First-principles data

Compound	Space group	expt.	Method	Result
Rb5ErHfMo6O24	R-3c	-	r2SCAN shifted to the HSE06 gap	n(E ⊥ c) at 589 nm 1.88; refractive index along the c axis at 589 nm 1.92
Cd3TeO6	R-3	-	r2SCAN shifted to the HSE06 gap	n(E ⊥ c) at 589 nm 2.02; refractive index along the c axis at 589 nm 2.01
C<sub>5</sub>H<sub>5</sub>N<sub>5</sub>O<sub>5</sub>	C2/c	-	r2SCAN+rVV10 shifted to the HSE06 gap	principal refractive index at 589 nm (35° from a) 1.53; n (E ∥ b, λ = 589 nm) 2.43; principal index of refraction at λ = 589 nm with vibration direction 55° from c 2.75
alpha-WO<sub>3</sub>	P4/ncc	WO3 (P21/c): refractive index = 2.3, refractive index = 2.5 (single crystal, 298 K, mean of principal indices, modified Chaulnes method)	r2SCAN shifted to the HSE06 gap	n(E ⊥ c) at 589 nm 2.63; refractive index along the c axis at 589 nm 2.29
LiCuZrSe<sub>3</sub>	P2<sub>1</sub>/m	-	r2SCAN shifted to the HSE06 gap	principal index of refraction at λ = 589 nm with vibration direction 38° from c 3.06; n (E ∥ b, λ = 589 nm) 3.65; principal refractive index at 589 nm (52° from a) 3.66
LiCdF4	P-1	-	r2SCAN shifted to the HSE06 gap	principal refractive index at 589 nm (11° from a) 1.52; refractive index at 589 nm in a direction 17° from the b axis 1.56; index of refraction at 589 nm almost perpendicular to the ab-plane 2.58
La2PaPuN6	P21/c	-	r2SCAN shifted to the HSE06 gap	principal refractive index at 589 nm (9° from a) 3.69; n (E ∥ b, λ = 589 nm) 3.70; index of refraction at 589 nm almost perpendicular to the ab-plane 3.73
Rb<sub>2</sub>PmSmTe<sub>4</sub>	P2/m	-	r2SCAN+rVV10 shifted to the HSE06 gap	n(589 nm, E ⊥ ab) 2.61; n (E ∥ b, λ = 589 nm) 2.94; refractive index n<sub>a</sub> at 589 nm 2.94
SnTe2	I-42d	-	r2SCAN+rVV10 shifted to the HSE06 gap	n(E ⊥ c) at 589 nm 4.50; refractive index along the c axis at 589 nm 3.12
SnPO<sub>3</sub>F	P2<sub>1</sub>/c	-	r2SCAN+rVV10 shifted to the HSE06 gap	principal index of refraction at λ = 589 nm with vibration direction 28° from c 1.78; n (E ∥ b, λ = 589 nm) 1.81; principal refractive index at 589 nm (36° from a) 1.84
Mg<sub>2</sub>VNi<sub>3</sub>Bi<sub>3</sub>	Cc	-	r2SCAN shifted to the HSE06 gap	principal index of refraction at λ = 589 nm with vibration direction 11° from c 3.06; refractive index at 589 nm in a direction 34° from the b axis 3.37; principal refractive index at 589 nm (34° from a) 3.41
Ba<sub>4</sub>CaSe<sub>5</sub>	R-3m	-	r2SCAN+rVV10 shifted to the HSE06 gap	n(E ⊥ c) at 589 nm 2.33; refractive index along the c axis at 589 nm 2.34
SbSeF	P3m1	-	r2SCAN+rVV10 shifted to the HSE06 gap	n(E ⊥ c) at 589 nm 3.37; refractive index along the c axis at 589 nm 3.08
Li<sub>4</sub>WO<sub>5</sub>	P-1	-	r2SCAN shifted to the HSE06 gap	refractive index at 589 nm in a direction 52° from the b axis 2.01; refractive index at 589 nm in a direction 46° from the b axis 2.03; principal refractive index at 589 nm (35° from a) 2.11
Ba<sub>2</sub>Sr<sub>3</sub>CaMg<sub>2</sub>Si<sub>4</sub>O<sub>16</sub>	Pm	-	r2SCAN shifted to the HSE06 gap	n (E ∥ b, λ = 589 nm) 1.75; refractive index along the c axis at 589 nm 1.75; refractive index n<sub>a</sub> at 589 nm 1.79
BiNiO3	P21/m	-	r2SCAN+U shifted to the HSE06 gap	n (λ = 589 nm, E nearly ⊥ bc) 2.26; n (E ∥ b, λ = 589 nm) 2.46; principal index of refraction at λ = 589 nm with vibration direction 4° from c 2.60
V<sub>2</sub>CoIrGe<sub>2</sub>	Pm	-	r2SCAN shifted to the HSE06 gap	n (E ∥ b, λ = 589 nm) 7.18; principal index of refraction at λ = 589 nm with vibration direction 37° from c 7.21; principal refractive index at 589 nm (47° from a) 7.28
CdHfGeO<sub>5</sub>	C2/c	-	r2SCAN shifted to the HSE06 gap	principal refractive index at 589 nm (5° from a) 1.91; index of refraction at 589 nm almost perpendicular to the ab-plane 1.94; n (E ∥ b, λ = 589 nm) 1.96
K<sub>3</sub>CaHAs<sub>2</sub>O<sub>8</sub>	C2/m	-	r2SCAN shifted to the HSE06 gap	refractive index along the c axis at 589 nm 1.62; n (E ∥ b, λ = 589 nm) 1.63; index of refraction for 589 nm light polarized perpendicular to the bc-plane 1.65
Li<sub>4</sub>CuOsO<sub>6</sub>	C2	-	r2SCAN shifted to the HSE06 gap	n (E ∥ b, λ = 589 nm) 0.49; refractive index n<sub>a</sub> at 589 nm 0.84; n(589 nm, E ⊥ ab) 1.83
β-Be<sub>3</sub>N<sub>2</sub>	-	-	r2SCAN shifted to the HSE06 gap	n(E ⊥ c) at 589 nm 2.03; refractive index along the c axis at 589 nm 2.20
RbLi2ScSb2	P-3m1	-	r2SCAN+rVV10 shifted to the HSE06 gap	n(E ⊥ c) at 589 nm 3.24; refractive index along the c axis at 589 nm 2.80
KInSi2O6	C2/c	-	r2SCAN shifted to the HSE06 gap	principal index of refraction at λ = 589 nm with vibration direction 29° from c 1.68; n (E ∥ b, λ = 589 nm) 1.69; principal refractive index at 589 nm (43° from a) 1.70
Sr2Bi3V3O14	P-1	-	r2SCAN shifted to the HSE06 gap	principal refractive index at 589 nm (35° from a) 2.16; principal index of refraction at λ = 589 nm with vibration direction 26° from c 2.16; principal refractive index at 589 nm (55° from a) 2.20
Ba<sub>6</sub>Y<sub>2</sub>Ga<sub>4</sub>O<sub>15</sub>	P2/c	-	r2SCAN shifted to the HSE06 gap	principal refractive index at 589 nm (39° from a) 1.89; n (E ∥ b, λ = 589 nm) 1.89; principal index of refraction at λ = 589 nm with vibration direction 38° from c 1.91
YMnPaO<sub>6</sub>	P312	-	r2SCAN+U shifted to the HSE06 gap	n(E ⊥ c) at 589 nm 2.37; refractive index along the c axis at 589 nm 2.36
KBSe<sub>4</sub>	C2/c	-	r2SCAN+rVV10 shifted to the HSE06 gap	principal refractive index at 589 nm (60° from a) 2.21; n (E ∥ b, λ = 589 nm) 2.39; principal index of refraction at λ = 589 nm with vibration direction 28° from c 2.92
KFeP<sub>2</sub>O<sub>7</sub>	P2<sub>1</sub>/c	-	r2SCAN+U shifted to the HSE06 gap	principal refractive index at 589 nm (12° from a) 1.67; n (E ∥ b, λ = 589 nm) 1.71; principal index of refraction at λ = 589 nm with vibration direction 28° from c 1.71
Rb<sub>2</sub>Mg<sub>2</sub>BiAs	P4mm	-	r2SCAN+rVV10 shifted to the HSE06 gap	n(E ⊥ c) at 589 nm 3.16; refractive index along the c axis at 589 nm 3.24
V<sub>2</sub>O<sub>5</sub>	C2/m	V2O5 (Pmmn): refractive index = 2.42	r2SCAN+rVV10 shifted to the HSE06 gap	n (E ∥ b, λ = 589 nm) 2.32; principal index of refraction at λ = 589 nm with vibration direction 44° from c 2.34; principal refractive index at 589 nm (44° from a) 2.49
In2Se3	P-3m1	-	r2SCAN+rVV10 shifted to the HSE06 gap	n(E ⊥ c) at 589 nm 3.32; refractive index along the c axis at 589 nm 3.43
V<sub>2</sub>AtCl<sub>5</sub>	Pm	-	r2SCAN+U+rVV10 shifted to the HSE06 gap	principal index of refraction at λ = 589 nm with vibration direction 28° from c 2.16; n (E ∥ b, λ = 589 nm) 2.56; principal refractive index at 589 nm (55° from a) 2.98